We ran MGGAC on the (100) face of Nb2Ir2In (space group P4/mbm, #127) (11.5 Å thick film) and found that its electronic DOS in a window of about ±0.2 eV centered on the Fermi energy is 0.721 states/eV per atom.